Simulation summary

## (111) In6 Ni3 Te1 surface in Fmm2, #42, no spin
DFT (r2SCAN) results
surface energy σ: 0.59 J m⁻²